First-principles data

r²SCAN gives monoclinic Co2 Sc2 Ti3 (No. 12) a ⟨q_Bader⟩(Sc) of 1.26 e, a ⟨q_Bader⟩(Ti) of 0.64 e and a ⟨q_Bader⟩(Co) of -2.21 e.
r²SCAN predicts that monoclinic Ge4 V3 Zr2 (No. 14) has a ΔH_f of -0.7 eV/atom.
r²SCAN predicts that BaBe2Si2O7 (Pnma) has a hole effective mass along the a axis of 5.9 m_0, a m_h* along b of 7.0 m_0 and a hole effective mass along c of 16 m_0.
r²SCAN predicts that LaYGe (I4/mmm) has a mean imaginary part of the interband dielectric function from 800 to 2500 nm of 18.